## a-In-Ga-O (cation ratio In:Ga = 1:2), Ga atom (bonded to 4 O and 1 H; to 5 O without the defect; 1.85 Å from the defect) at an O vacancy holding two H (charge +2; as one H on metal and a hydroxyl; the missing O was bonded to 4 Ga; nearest metals Ga at 1.8 Å, Ga at 2.0 Å, Ga at 2.2 Å, Ga at 2.2 Å and Ga at 3.3 Å)
LAK on r2SCAN geometries results
remark: such values missed their lab check; a learned potential made the glass
⁷¹Ga quadrupole coupling constant (C_Q): -16.6 MHz

## glassy Ga₂O₃, Ga atom (bonded to 4 O at 1.82 to 1.86 Å), quenched structure 4, no defects
r²SCAN results
remark: such values missed their lab check; a learned potential made the glass
⁷¹Ga quadrupole coupling constant (C_Q): -6.5 MHz
EFG asymmetry parameter η: 0.30

## amorphous In-Ga oxide (In:Ga = 3:1), Ga atom (bonded to 5 O; 2.51 Å from the defect) at interstitial H (charge -1; as a hydroxyl; nearest metals Ga at 2.4 Å, Ga at 2.5 Å, In at 2.7 Å, Ga at 2.8 Å and In at 3.0 Å)
r²SCAN results
remark: such values missed their lab check; a learned potential made the glass; it may ionize in a larger cell; metals trap two of the electrons, and in HSE06 such forms are almost never as stable as charge +1; includes a lasting rearrangement of the glass
⁷¹Ga quadrupole coupling constant (C_Q): 19.9 MHz
EFG asymmetry parameter η: 0.40

## non-crystalline InGaZnO₄ formed by cooling at 3 kelvin per picosecond, Ga atom (bonded to 5 O; to 4 O without the defect; 2.63 Å from the defect) at interstitial H (charge -1; as a hydroxyl; nearest metals Ga at 2.6 Å, Ga at 2.6 Å, Zn at 3.1 Å, Zn at 3.1 Å and Zn at 3.2 Å)
HSE06 on r2SCAN geometries results
remark: such values missed their lab check; a learned potential made the glass; metals trap two of the electrons, and in HSE06 such forms are almost never as stable as charge +1; includes a lasting rearrangement of the glass
⁷¹Ga quadrupole coupling constant (C_Q): 23.5 MHz